{"compound": "unbroken C-O bond near the SiO2-on-4H-SiC(1-100) interface", "system": "0.4 Å into the amorphous SiO2 from interface 1, total charge 0, reaction: C-O + H2O → C-OH + H-O", "method": "r2SCAN+rVV10", "remark": "one path at one site in one model; may include a change elsewhere in the stack; the reactants have a lower arrangement; not checked against measurements", "ΔE_IS vs. neutral site + H2O(g) [eV]": 0.14}
{"compound": "O vacancy near the interface of HfO2/SiO2 on the (110) surface of Si", "system": "0.5 Å into the amorphous SiO2 from interface 1, the upper (110) face of Si against SiO2, total charge 0, reaction: Si-Si + H2O → Si-OH + H-Si", "method": "RPBE", "remark": "one path at one site in one model; not checked against measurements", "ΔE_IS vs. neutral site + H2O(g) [eV]": 0.57, "relative energy of the final state (zero: separated neutral site and H2O gas molecule) [eV]": 0.15}
{"compound": "V_O near the SiO2/Si0.75Ge0.25(001) interface, Si0.75Ge0.25 strained to Si", "system": "0.9 Å into the Si0.75Ge0.25 from interface 1, total charge 0, reaction: Si-Si + H2O → Si-OH + H-Si", "method": "r2SCAN meta-GGA", "remark": "one path at one site in one model; the bonds that change differ from those named; the reactants have a lower arrangement; not checked against measurements", "ΔE_IS vs. neutral site + H2O(g) [eV]": -0.10}